Calculated properties

| Compound | Space group | Case | Functional | Remark | B$_0$ [GPa] |
|---|---|---|---|---|---|
| LiScNiSi | F-43m | - | MACE-MPA-0 (machine-learned potential) | - | 111 |
| cubic NaSrCoH$_6$ | F$\bar{4}$3m | - | MACE-MPA-0 (machine-learned potential) | - | 43 |
| PtZn7Ni | Fmm2 | on the lattice of PtZn7Ag | MACE-MPA-0 (machine-learned potential) | - | 67 |
| Co2C | Pbcn | - | r2SCAN | - | 291 |
| tetragonal V$_2$ReAl | P4$_2$/mmc | - | PET-OMat-S (machine-learned potential) | - | 200 |
| BaFeCoO6 | P312 | at 1.5 GPa | r2SCAN | - | 117 |
| Zr2Ru3IrSi2Ge | Amm2 | - | PET-OMat-S (machine-learned potential) | - | 203 |
| tetragonal V$_5$CrFe$_4$ | P4/mmm | - | PET-OMat-S (machine-learned potential) | - | 204 |
| tetragonal Hg$_2$Zn$_5$Te$_7$ | I$\bar{4}$m2 | - | r2SCAN | - | 47 |
| tetragonal CeGd$_2$In$_3$ | P4/mmm | - | PBEsol | - | 57 |
| AgZn5 | Cmmm | - | LDA | - | 123 |
| Sn4Ta4TeSe3 | I4mm | - | rVV10 | doubtful | 46 |
| tetragonal Gd$_2$Pt$_5$Si$_2$ | P4/mmm | - | PBEsol | - | 170 |
| Mg2BeCd3Te6 | P3m1 | - | PET-MAD-S 1.6 (machine-learned potential) | - | 39 |
| MnFe3PtNi3 | Imm2 | - | PET-OMat-S (machine-learned potential) | - | 140 |
| Mg3Zn2S2Te3 | Imm2 | - | PET-MAD-S 1.6 (machine-learned potential) | - | 47 |
| orthorhombic Sr$_4$Au$_3$Sn | Pmm2 | - | PET-OMat-S (machine-learned potential) | - | 33 |
| Ti2WAl | P4/mmm | - | LDA | - | 164 |
| CsHgCl3 | Pm-3m | on the lattice of CsPbCl3 | LDA | - | 14 |
| orthorhombic ordered BaZn$_{0.5}$Cd$_{0.5}$ | Imm2 | - | PET-OMat-S (machine-learned potential) | - | 18 |
| monoclinic Hf$_2$NbSnS$_8$ | P2/m | - | rVV10 | - | 39 |
| monoclinic Co$_{10}$CuPd | Cm | - | PET-OMat-S (machine-learned potential) | - | 175 |
| tetragonal PtInPb | P4/nmm | - | PET-OMat-S (machine-learned potential) | - | 71 |
| hexagonal ScTi$_3$N$_4$ | P6$_3$/mmc | - | PBEsol | - | 275 |
| trigonal TlCdCrI$_6$ | P312 | - | SevenNet-0 (machine-learned potential) | - | 16 |
| tetragonal Ni$_4$BGe | P4/mmm | - | HSE06 | - | 196 |
| cubic Ni$_3$Sb | Pm$\bar{3}$m | - | WC | - | 189 |
| orthorhombic Y$_2$LuZn$_6$Al$_6$ | Fmmm | - | r2SCAN | - | 90 |
| trigonal InAlPSb | P3m1 | - | PBEsol+D3 | - | 61 |
| rhombohedral BaLi$_4$Sb$_2$ | R$\bar{3}$m | - | MACE-MPA-0 (machine-learned potential) | - | 28 |
| rhombohedral Pb$_2$Ge$_3$Se$_5$ | R$\bar{3}$m | - | PET-MAD-S 1.6 (machine-learned potential) | - | 55 |
| Ca2CrP3 | P-1 | - | PBEsol | - | 52 |